Calculated properties

With r2SCAN+rVV10, we obtain for a-(HfO2)0.837(Al2O3)0.134(Nb2O5)0.029 (remark: a learned potential made the glass) a ρ of 8.059 g/cc, a modulus of elasticity of 141 GPa, an average cation coordination of 6.00, an average bond length of 2.045 Å and a formation energy of -3.56 eV per atom.

With r²SCAN, we obtain for melt-quenched amorphous Zr0.48Al0.31Hf0.21O1.85 (remark: a learned potential made the glass) a static dielectric constant ε0 of 17.2.

With r2SCAN with HSE06's shift, we obtain for melt-quenched amorphous Ga0.17Ge0.1Te0.43Se0.3 (remark: a learned potential made the glass; this method failed a lab check: Tauc gap, between like materials) a computed E_Tauc of 0.899 eV.

With r²SCAN, we obtain for melt-quenched amorphous La0.89Hf0.11O1.55 (remark: a learned potential made the glass) a static dielectric constant ε0 of 26.2.

Calculations on melt-quenched amorphous Hf0.77Al0.12Ti0.11O1.94 with r2SCAN with HSE06's shift (remark: a learned potential made the glass) yield a computed E_Tauc of 4.47 eV and a n(633 nm) of 2.079.

Calculations on melt-quenched amorphous aluminum hafnium oxynitride (Hf/(Al+Hf) = 0.27, N/(N+O) = 0.46) with r2SCAN with HSE06's shift (remark: a learned potential made the glass) yield a computed E_Tauc of 4.16 eV and a n(633 nm) of 2.068.

Calculations on melt-quenched amorphous Ti0.61Pb0.39O1.61 with r2SCAN+rVV10 (remark: a learned potential made the glass) yield a ρ of 6.033 g/cc, a modulus of elasticity of 60.6 GPa, an average cation coordination of 5.55, an average bond length of 2.172 Å and a formation energy of -2.72 eV per atom.

Calculations on melt-quenched amorphous silicon aluminum oxynitride (Al/(Si+Al) = 0.4, N/(N+O) = 0.39) with r2SCAN with HSE06's shift (remark: a learned potential made the glass) yield a computed E_Tauc of 5.19 eV and a n(633 nm) of 1.766.

Calculations on melt-quenched amorphous Y0.65Si0.18Ta0.17O1.76 with r2SCAN with HSE06's shift (remark: a learned potential made the glass) yield a computed E_Tauc of 5.21 eV and a n(633 nm) of 1.935.

With r2SCAN with HSE06's shift, we obtain for amorphous Ge28Se72 (remark: a learned potential made the glass; this method failed a lab check: Tauc gap, between like materials) a computed E_Tauc of 1.76 eV.

With r2SCAN with HSE06's shift, we obtain for amorphous In68Ga21Zn11 oxide (remark: a learned potential made the glass) a n(633 nm) of 2.096.

With r2SCAN+rVV10, we obtain for amorphous Hf44Al23Si18Zr15 oxide (remark: a learned potential made the glass) a ρ of 6.309 g/cc, a modulus of elasticity of 132 GPa, an average cation coordination of 5.48, an average bond length of 1.990 Å and a formation energy of -3.45 eV per atom.

With r²SCAN, we obtain for melt-quenched amorphous Al0.53Si0.47O1.73 (remark: a learned potential made the glass) a static dielectric constant ε0 of 6.16.

Calculations on melt-quenched amorphous Ti0.82Nb0.18O2.09 with r2SCAN+rVV10 (remark: a learned potential made the glass) yield a ρ of 4.126 g/cc, a modulus of elasticity of 121 GPa, an average cation coordination of 5.69, an average bond length of 1.945 Å and a formation energy of -3.20 eV per atom.

With r2SCAN with HSE06's shift, we obtain for amorphous Al51Ge28Si21 oxide (remark: a learned potential made the glass) a computed E_Tauc of 5.04 eV and a n(633 nm) of 1.634.

Calculations on melt-quenched amorphous Ge0.27As0.15Se0.58 with r2SCAN+rVV10 (remark: a learned potential made the glass) yield a ρ of 4.339 g/cc, a modulus of elasticity of 19.5 GPa, a mean coordination number ⟨r⟩ of 2.69, an average bond length of 2.404 Å and a formation energy of -0.151 eV per atom.